Simulation summary

formula, symmetry, system, theory, result
GaSeTeTl, "P3m1, No. 156", -, PBE+D3(BJ), density 6.618 g/cm3; ⟨dNN⟩ 2.671 angstrom; lattice constant a 4.094 angstrom; length of lattice vector c 16.62 angstrom; average nearest-neighbor distance at the 4-coordinate Tl site 2.766 angstrom
ordered GaP0.5As0.5, "F-43m, No. 216", -, PET-OMAD-S (machine-learned potential), formation energy -0.35 eV/atom
CsCl-type CdSc, -, at 1 GPa, CHGNet 0.3.0 (machine-learned potential), volume per atom 22.0 A^3/atom
Sb3ScSe2Te4, -, "two-dimensional structure, +4.8% uniaxial strain in its plane, at right angles to a shortest lattice vector", PBE, lattice constant a 4.137 angstrom; unit-cell parameter b 7.706 angstrom; ⟨dNN⟩ 2.831 angstrom; height difference Δz between the highest and lowest atoms 6.930 angstrom; shortest Te nearest-neighbour distance 2.866 angstrom; distance from tellurium to the furthest atom in its first coordination sphere 3.274 angstrom